Crystal & Case & Method & Remark & Result \\
\hline
a-InGaZnO (In:Ga:Zn = 1:2:1) & O atom (bonded to 1 In, 1 Ga and 1 Zn; to 2 In, 1 Ga and 1 Zn without the defect; 3.02 Å from the defect) at interstitial H (charge -1; as a hydroxyl; nearest metals Zn at 2.3 Å, Zn at 2.4 Å, Zn at 2.6 Å, Ga at 2.8 Å and Ga at 3.5 Å) & HSE06 on r²SCAN geometries & such values missed their lab check; a learned potential made the glass; metals trap two of the electrons, and in HSE06 such forms are almost never as stable as charge +1; includes a lasting rearrangement of the glass & ¹⁷O quadrupole coupling constant (C_Q) 4.81 MHz \\
In2O3 with an amorphous structure & O atom (of a hydroxyl; neighbours In at 2.19 Å (which has 6 O), In at 2.32 Å (6 O), In at 2.43 Å (7 O); H at 0.976 Å; 0.98 Å from the defect) at interstitial H (charge +1; as a hydroxyl; nearest metals In at 2.4 Å, In at 2.7 Å, In at 2.7 Å, In at 2.8 Å and In at 2.8 Å) & LAK on r²SCAN geometries & such values missed their lab check; a learned potential made the glass & ¹⁷O quadrupole coupling constant (C_Q) -5.69 MHz; asymmetry parameter η of the electric field gradient tensor 0.55 \\
low-density a-InGaZnO4 (ρ = 4.75 g/cm³) & O atom (bonded to 3 Ga; 2.52 Å from the defect) at an O vacancy holding one H (charge +1; as H on metal; the missing O was bonded to 2 In and 1 Ga; nearest metals Ga at 1.7 Å, In at 2.2 Å, In at 2.3 Å, Ga at 3.0 Å and Zn at 3.1 Å) & HSE06 on r²SCAN geometries & such values missed their lab check; a learned potential made the glass & ¹⁷O quadrupole coupling constant (C_Q) 6.21 MHz \\
a-InGaZnO (In:Ga:Zn = 1:4:1) & O atom (bonded to 1 In, 1 Ga and 1 Zn; 2.74 Å from the defect) at interstitial H (charge -1; as H on metal; nearest metals Zn at 1.7 Å, Zn at 1.7 Å, Ga at 2.6 Å, Ga at 3.1 Å and In at 3.3 Å) & LAK on r²SCAN geometries & such values missed their lab check; a learned potential made the glass; usually not the lowest form at this charge & ¹⁷O quadrupole coupling constant (C_Q) 5.01 MHz \\
a-InZnO (In:Zn = 1:2) & O atom (bonded to 2 In and 2 Zn; to 2 In and 1 Zn without the defect; 3.19 Å from the defect) at an O vacancy (charge +2; the missing O was bonded to 2 In and 2 Zn; nearest metals Zn at 2.2 Å, In at 2.5 Å, In at 2.6 Å, Zn at 2.7 Å and Zn at 3.1 Å) & r²SCAN & such values missed their lab check; a learned potential made the glass; the sign means little, as η is near 1 & ¹⁷O quadrupole coupling constant (C_Q) 2.74 MHz; asymmetry parameter η of the electric field gradient tensor 0.93 \\
a-GaZnO (Ga:Zn = 1:2) & O atom (bonded to 4 Zn; 3.83 Å from the defect) at an O vacancy holding one H (charge -1; as H on metal; the missing O was bonded to 3 Ga; nearest metals Ga at 1.5 Å, Ga at 1.9 Å, Ga at 2.0 Å, Zn at 2.5 Å and Zn at 3.4 Å) & r²SCAN & such values missed their lab check; a learned potential made the glass; it may ionize in a larger cell; metals trap two of the electrons, and in HSE06 such forms are almost never as stable as charge +1 & ¹⁷O quadrupole coupling constant (C_Q) -0.70 MHz; asymmetry parameter η of the electric field gradient tensor 0.17 \\
a-InGaZnO (In:Ga:Zn = 4:1:1) & O atom (bonded to 1 In and 2 Zn; 2.87 Å from the defect) at an O vacancy holding two H (charge 0; as two H on metals; the missing O was bonded to 3 In and 1 Zn; nearest metals In at 2.2 Å, Zn at 2.2 Å, In at 2.3 Å, In at 2.5 Å and Ga at 3.2 Å) & r²SCAN & such values missed their lab check; a learned potential made the glass & ¹⁷O quadrupole coupling constant (C_Q) 4.45 MHz; asymmetry parameter η of the electric field gradient tensor 0.42 \\
a-InZnO (In:Zn = 2:1) & O atom (neighbours In at 2.11 Å (which has 5 O), In at 2.16 Å (5 O), In at 2.19 Å (6 O), In at 2.31 Å (6 O); 2.42 Å from the defect) at an O vacancy (charge 0; the missing O was bonded to 4 In; nearest metals In at 2.0 Å, In at 2.0 Å, In at 2.5 Å, In at 2.6 Å and In at 3.3 Å) & r²SCAN & such values missed their lab check; a learned potential made the glass; it may ionize in a larger cell; includes a lasting rearrangement of the glass; the sign means little, as η is near 1 & ¹⁷O quadrupole coupling constant (C_Q) -2.55 MHz; asymmetry parameter η of the electric field gradient tensor 0.90 \\